DFT results

We ran PBEsol on HSE06 geometries on Liᵢ–Li_Ga in wurtzite GaN (P6₃mc, #186) (charge 0, spin 1/2, about Cs symmetry, nucleus: N with 4 Ga at 1.93 to 1.95 Å, 2.98 Å from the atom with the most spin, mean of 2 alike) and found that its isotropic ¹⁴N hyperfine coupling a is 2.12 MHz, its axial ¹⁴N hyperfine coupling b (A∥ = a + 2b) is 2.91 MHz, its quadrupole coupling eQVzz/h of ¹⁴N is 0.32 MHz and its net spin on the atom (in its Voronoi cell) is 0.054 electrons. When Si_B–C_B in h-BN (P6₃/mmc, #194) (at the measured lattice, charge +1, spin 1/2, about C1 symmetry, nucleus: N with 1 C at 1.34 Å, 1 B at 1.48 Å and 1 Si at 1.74 Å, 1.74 Å from the atom with the most spin) is calculated with DD-PBE0 on HSE06 geometries, the isotropic ¹⁴N hyperfine coupling a is 25.1 MHz, the axial ¹⁴N hyperfine coupling b (A∥ = a + 2b) is 2.36 MHz, the quadrupole coupling eQVzz/h of ¹⁴N is 2.33 MHz and the net spin on the atom (in its Voronoi cell) is 0.045 electrons. We ran PBEsol on HSE06 geometries on Zr_Al–O_N in 2H-AlN (charge -1, spin 1/2, about Cs symmetry, nucleus: N with 3 Al at 1.85 to 1.88 Å and 1 Zr at 2.12 Å, 2.12 Å from the atom with the most spin, mean of 2 alike) and found that its isotropic ¹⁴N hyperfine coupling a is -0.56 MHz, its axial ¹⁴N hyperfine coupling b (A∥ = a + 2b) is 1.42 MHz, its quadrupole coupling eQVzz/h of ¹⁴N is -0.75 MHz and its net spin on the atom (in its Voronoi cell) is 0.042 electrons. We ran r²SCAN on HSE06 geometries on Hf on Si's site next to Hf on Si's site in beta-Si3N4 (P63/m) (charge -1, spin 1/2, about C1 symmetry, nucleus: N with 2 Si at 1.67 to 1.68 Å and 1 Hf at 2.02 Å, 2.02 Å from the atom with the most spin) (remark: in a test radical the isotropic part was over 25% off the all-electron value) and found that its isotropic ¹⁴N hyperfine coupling a is 10.4 MHz and its axial ¹⁴N hyperfine coupling b (A∥ = a + 2b) is 1.95 MHz.